First-principles data

Within DFT (r2SCAN), V12MoSn3 (Pmmm) is found to have a worst-axis resistivity scaling figure of merit ρ0 × λ of 23.1 ×10⁻¹⁶ Ω m².
CaMgSi₂P₄ (I4̄) was studied in DFT (r2SCAN) (remark: elastically unstable), where its theoretical density equals 2.39 g/cm3.
EuAcS2 (P4/mmm) was studied in r2SCAN+rVV10, where its density of states at the Fermi level with spin-orbit coupling equals 0.33 per eV per atom.
C₂H₅CuINS (P31c) was studied in r2SCAN+rVV10, where its Vzz at the N nucleus equals -5.00 ×10²¹ V/m², its nitrogen electric field gradient (EFG) asymmetry parameter equals 0.34, its magnitude of the N quadrupole coupling constant equals 2.47 MHz, its highest zero-field quadrupole resonance frequency of the N nuclei equals 2.06 MHz, its Vzz at the Cu nucleus equals -3.39 ×10²¹ V/m² and its copper electric field gradient (EFG) asymmetry parameter equals 0.20.
Within r2SCAN shifted to the HSE06 gap, KLiRhF5 (C2/c) is found to have an index of refraction for 589 nm light polarized perpendicular to the bc-plane of 1.55, a refractive index along the b axis at 589 nm of 1.56 and a n (E ∥ c, λ = 589 nm) of 1.67.
Within DFT (r2SCAN), Fe₂RhAu (Pmmm) is found to have a magnetization of 1.47 T and a spin polarization at the Fermi level of -66 %.
Within r2SCAN+U, LiCoPdO4 (Imma) is found to have an electron effective mass of 0.83 m₀.
Within hybrid DFT (HSE06), Pu2H2I3Br (P3m1) is found to have a computed E_gap of 2.76 eV.
ZnVO₃ (P1̄) was studied in hybrid DFT (HSE06), where its largest absolute integrated magnetization in any V atomic sphere equals 0.74 μB.
Within DFT (r2SCAN), Ba₃Pd₃Au₂ (Cmcm) is found to have an average volume per atom of 28.5 Å³/atom.
Within DFT (r2SCAN), Y2RuGe (P21/m) is found to have an interband imaginary permittivity ε″ at 3 eV of 13 and an interband imaginary permittivity ε″ at 5 eV of 7.4.
Sc₂ZnAl₂ (P4/mbm) was studied in DFT (r2SCAN), where its lightness in the CIE L*a*b* color space equals 79, its CIELAB a* (+ red, − green) equals 0.00, its color parameter b* equals -1 and its chroma (C*ab) equals 1.
Within r2SCAN+rVV10, CsLiTcI₆ (P312) is found to have an electron density-of-states effective mass of 8.8 m₀, a 300 K effective density of conduction-band states NC of 6.6e+20 per cm³, a spacing of the two lowest conduction bands in the spin channel of the CBM of 0.00 eV, a hole effective mass of 4.6 m₀, a hole DOS effective mass of 7.7 m₀ and an effective density of states in the valence band at 300 K of 5.3e+20 per cm³.
HfZr2Pd4Sb4 (Pm) was studied in DFT (r2SCAN), where its computed E_gap equals 0.00 eV.
Sr₂Ag₃InAl₄ (P4̄m2) was studied in DFT (r2SCAN), where its hyperbolic spectral bandwidth Δ(ħω) equals 0.00 eV and its mean interband ε″ (800–2500 nm) equals 31.
HfTi₂Ta (P4/mmm) was studied in DFT (r2SCAN), where its magnitude of the Ti quadrupole coupling constant equals 4.18 MHz, its highest zero-field quadrupole resonance frequency of the Ti nuclei equals 0.895 MHz, its Vzz at the Ta nucleus equals 12.1 ×10²¹ V/m², its tantalum electric field gradient (EFG) asymmetry parameter equals 0.00, its magnitude of the Ta quadrupole coupling constant equals 924 MHz and its highest zero-field quadrupole resonance frequency of the Ta nuclei equals 198 MHz.